Calculated properties

## R-3 CaMgC2O6(10-11) on P3221 SiO2(10-10)
r²SCAN+rVV10 results
shortest distance across: 1.65 Å

## Al(110) [Fm-3m]/V3Sb(110) [Pm-3n] interface
r²SCAN+rVV10 results
work of separation: 4.57 J/m²
shortest distance across: 2.46 Å
contact potential: 0.406 eV

## bilayer with PtSSe on top of MoSe2
r²SCAN+rVV10 with HSE06 band edges results
remark: this method failed a lab check: barrier for holes
hole barrier from the lower sheet into the upper: 0.354 eV

## YZr5N6 (P-3m1)
DFT-r2SCAN results
computed band gap: 0.00 eV

## Ba2In2O5(100) [Ima2]/AgIn5Se8(001) [P-42m] heterostructure
r²SCAN+rVV10 with HSE06 band edges results
valence offset (film less substrate): 0.402 eV
conduction offset (film less substrate): 1.40 eV

## AuSn4(010) [Ccce]/Mo(100) [Im-3m] interface
r²SCAN+rVV10 results
work of separation: 3.24 J/m²
shortest distance across: 2.82 Å
contact potential: 0.270 eV

## Ir(100)/single-layer MoS2 junction
r²SCAN+rVV10 with HSE06 band edges results
remark: this method failed a lab check: a barrier's change between two contacts, against spectra
electron barrier: 0.855 eV
hole barrier: 1.22 eV

## YB6(110) [Pm-3m] contact to CuInS2(110) [I-42d]
r²SCAN+rVV10 with HSE06 band edges results
remark: this method failed a lab check: a barrier's change between two metals on one substrate
electron barrier: 0.235 eV
hole barrier: 0.953 eV

## Si0.90625Sn0.09375/Ge on Si(001)
HSE06 with spin–orbit coupling results
electron barrier from the first layer into the second: 0.429 eV
computed first layer's gap: 0.693 eV
computed second layer's gap: 0.455 eV

## Ba3MgNb2O9(11-20) [P-3m1]/CdS(110) [F-43m] interface
r²SCAN+rVV10 results
work of separation: 0.907 J/m²
shortest distance across: 2.23 Å
interface dipole: -1.01 eV

## NaInSe2(10-11) [R-3m]/Pr2O3(01-11) [P-3m1] interface
r²SCAN+rVV10 results
work of separation: 0.814 J/m²
shortest distance across: 2.47 Å
interface dipole: 0.0136 eV

## SiSe2(010) [Ibam]/CuGaSe2(101) [I-42d] heterostructure
r²SCAN+rVV10 with HSE06 band edges results
valence offset (film less substrate): -1.41 eV
conduction offset (film less substrate): -0.118 eV

## SrIn2P2(0001) [P6_3/mmc]/Al2O3(0001) [R-3c] heterostructure
r²SCAN+rVV10 with HSE06 band edges results
valence offset (film less substrate): 2.95 eV
conduction offset (film less substrate): -4.24 eV

## Bi(01-12) [R-3m]/CrSi2(10-10) [P6_222] interface
r²SCAN+rVV10 results
shortest distance across: 2.65 Å

## Ag(100) [Fm-3m]/Cu2ZnSnSe4(100) [I-4] interface
r²SCAN+rVV10 results
remark: this method failed a lab check: work of separation
work of separation: 1.21 J/m²

## P42/mnm TaO2(100) on Fm-3m HfO2(110), fit 3
r²SCAN+rVV10 results
shortest distance across: 1.85 Å
interface dipole: 2.67 eV

## CdAs2O6(10-12) [P-31m]/SnO2(100) [P4_2/mnm] interface
r²SCAN+rVV10 results
work of separation: 1.04 J/m²
shortest distance across: 1.99 Å
interface dipole: 0.197 eV

## V(110) [Im-3m] contact to CaF2(111) [Fm-3m]
r²SCAN+rVV10 with HSE06 band edges results
remark: this method failed a lab check: a barrier's change between two metals on one substrate
electron barrier: 2.96 eV
hole barrier: 6.53 eV

## P63/mmc Be(0001) on P63/mmc BN(0001)
r²SCAN+rVV10 results
shortest distance across: 3.50 Å
interface dipole: 0.529 eV

## Si1−xGex (x = 0.4375)–Si1−xGex (x = 0.5625) heterointerface, strained to Si (001)
HSE06 with spin–orbit coupling results
electron barrier from the first layer into the second: 0.0486 eV
hole barrier from the first layer into the second: -0.132 eV
computed first layer's gap: 0.816 eV
computed second layer's gap: 0.733 eV

## Ti5Si3 on top of CdZnTe2(110)
DFT-r2SCAN results
interface energy: 1.01 J/m²

## Au(100) [Fm-3m]/PtGeSe(010) [Pca2_1] interface
r²SCAN+rVV10 results
shortest distance across: 2.50 Å
interface dipole: -0.178 eV

## Pnma CaSc2O4(100) on P-3m1 ZrSe2(0001), fit 2
r²SCAN+rVV10 with HSE06 band edges results
valence offset (film less substrate): -0.348 eV
conduction offset (film less substrate): 4.00 eV

## Sn(100) [I4_1/amd]/LiGa(110) [Fd-3m] interface, coincidence cell 3
r²SCAN+rVV10 results
work of separation: 1.15 J/m²
shortest distance across: 2.77 Å
contact potential: -0.125 eV

## HfGeO4(001) [I4_1/a]/KCl(100) [Fm-3m] heterostructure
r²SCAN+rVV10 with HSE06 band edges results
valence offset (film less substrate): -0.917 eV
conduction offset (film less substrate): -1.27 eV

## Ti5Ge3 on SiGe(001)
DFT-r2SCAN results
interface energy: 1.15 J/m²

## CaF2(111) [Fm-3m]/Ge(111) [Fd-3m] heterostructure
r²SCAN+rVV10 with HSE06 band edges results
valence offset (film less substrate): -4.77 eV
conduction offset (film less substrate): 4.05 eV

## Fm-3m Al(100) on R-3m B6O(10-11)
r²SCAN+rVV10 results
shortest distance across: 1.86 Å
interface dipole: -0.491 eV

## WN(0001) [P-6m2] contact to CaF2(111) [Fm-3m]
r²SCAN+rVV10 with HSE06 band edges results
remark: this method failed a lab check: a barrier's change between two metals on one substrate
electron barrier: 3.32 eV
hole barrier: 6.18 eV

## Si–Si1−xGex (x = 0.53125) heterointerface, strained to Si0.75Ge0.25 (110)
HSE06 with spin–orbit coupling results
electron barrier from the first layer into the second: 0.232 eV
hole barrier from the first layer into the second: -0.449 eV
computed first layer's gap: 1.05 eV
computed second layer's gap: 0.836 eV

## Fm-3m Pt(110) on Pm-3m TmAu(110), fit 4
r²SCAN+rVV10 results
work of separation: 4.61 J/m²
shortest distance across: 2.64 Å
contact potential: 1.84 eV

## Ru(0001) coating on ilmenite-structured ZnTiO3(0001)
r²SCAN+rVV10 results
remark: this method failed a lab check: a work of adhesion's change between two substrates
work of separation: 1.40 J/m²
work of adhesion (at most twice the metal's surface energy): 1.40 J/m²
contact angle: 125 degrees